Calculated properties

At the DFT-PBE level, Nb6CoZn6 (space group R-3m) shows an E_form of -0.10 eV atom⁻¹.

According to DFT-PBE, Hg2SbI (space group P-6m2) (under 0.5 GPa pressure) has a volume of 30.5 Å3/atom.